Task: estimate the r2SCAN+rVV10 result for BaLa3Sb2 [P4/nmm] (remark: with spin-orbit coupling).
Answer: energy above competing phases 31 meV/atom

Task: estimate the r2SCAN meta-GGA result for MgNiIr5CdB2 [Cmmm, no. 65].
Answer: energy above competing phases 31 meV/atom and states at Fermi level 0.34 per eV per atom

Task: estimate the r2SCAN meta-GGA result for Ru3Ir [R-3m, no. 166] (remark: with spin-orbit coupling).
Answer: energy above competing phases 41 meV/atom

Task: estimate the r2SCAN meta-GGA result for TaNi2Pd [P21/m].
Answer: energy above competing phases 56 meV/atom and states at Fermi level 0.49 per eV per atom

Q: What does r2SCAN meta-GGA give for NaSr4O4F [I4/m, no. 87]?
A: The energy above competing phases is 49 meV/atom.

Task: estimate the r2SCAN+rVV10 result for CdIn10SnTe12Se6 [P1, no. 1].
Answer: energy above competing phases 35 meV/atom

Task: estimate the r2SCAN meta-GGA result for Y2In4O9 [P63cm, no. 185].
Answer: energy above competing phases 47 meV/atom

Task: estimate the r2SCAN meta-GGA result for La3GaC [Pnma, no. 62].
Answer: energy above competing phases 13 meV/atom and states at Fermi level 0.17 per eV per atom

Q: What does r2SCAN meta-GGA give for Re2B2C [P63/mmc, no. 194] (remark: with spin-orbit coupling)?
A: The energy above competing phases is 67 meV/atom.

Q: What does r2SCAN meta-GGA give for Tc6CoIr3 [P21/m, no. 11]?
A: The energy above competing phases is 32 meV/atom and the states at Fermi level is 0.60 per eV per atom.

Q: What does r2SCAN meta-GGA give for Ru4Ta3O14 [P42/mnm, no. 136]?
A: The energy above competing phases is 35 meV/atom and the states at Fermi level is 0.43 per eV per atom.

Task: estimate the r2SCAN+rVV10 result for WMoO6 [P21/m, no. 11].
Answer: energy above competing phases 50 meV/atom